crystal; symmetry; system; theory; remark; result
tetragonal YZrP2; P4/mmm, No. 123; -; r2SCAN meta-GGA; -; heat of formation -1.66 eV per atom
trigonal BaSr2Al2MoO9; P-3m1, No. 164; -; HSE06 hybrid DFT; -; calculated band gap 2.67 eV
tetragonal LaScNb2O8; I-4, No. 82; -; DFT (PBEsol); without LO-TO splitting; highest phonon wavenumber at q = 0 (without LO–TO splitting) 782 1/cm
half-Heusler HfPtGe; F-43m; -; DFT (PBEsol); -; V/N 19.0 A^3/atom
trigonal magnesium metaphosphate; P-31m, No. 162; -; DFT (PBEsol); -; "c13 52.89 GPa; c33 230.4 GPa; c44 68.92 GPa; VRH Poisson's ratio 0.235; aggregate compressional wave velocity V_P 9.207 km s⁻¹; speed of sound (shear waves, polycrystal) 5.422 km s⁻¹"
orthorhombic CsRb3Sr2Ca2As4; Fmm2, No. 42; -; rev-vdW-DF2; -; heat of formation -0.84 eV per atom
cristobalite-type boron arsenate; I-4, No. 82; +2.4% biaxial strain in (110), no Poisson relaxation; r2SCAN meta-GGA; without LO-TO splitting; highest phonon wavenumber at q = 0 (without LO–TO splitting) 982 1/cm
tetragonal ZnCdGeSe4; I-4, No. 82; -; DFT-LDA; -; V/N 24.5 A^3/atom
Ba2SrSO6; Fm-3m; -; PET-OMAD-S (machine-learned potential); -; minimum optical phonon frequency ω_min at the Γ point (imaginary modes negative) 111.0 1/cm
orthorhombic Ba3SSe2; Immm, No. 71; -; PBEsol+D3(BJ); -; calculated band gap 2.07 eV
orthorhombic Sr2Ru4Si3Ge; Amm2, No. 38; under 5 GPa; r2SCAN meta-GGA; without LO-TO splitting; highest phonon wavenumber at q = 0 (without LO–TO splitting) 425 1/cm
cubic TiAgCu4; F-43m, No. 216; -; DFT (PBEsol); -; "minimum optical phonon frequency ω_min at the Γ point (imaginary modes negative) 94.74 1/cm; electron-phonon interaction constant lambda 0.671; electronic MFP λ_e (T = 300 K) 2.061 nm"
GeSiS4; I-4; -; HSE06 hybrid DFT; doubtful; m_h* (harmonic average over directions) 1.220 m_e
orthorhombic Sn4N; Cmmm, No. 65; -; MACE-MPA-0 (machine-learned potential); -; minimum optical phonon frequency ω_min at the Γ point (imaginary modes negative) -218.8 1/cm
rhombohedral CrWCl6; R-3, No. 148; -; HSE06 hybrid DFT; not the ground state; magnetic moment 0.00 Bohr magnetons per atom
Li2Be2PBi; P4mm; -; r2SCAN meta-GGA; -; calculated lowest direct bandgap 0.969 eV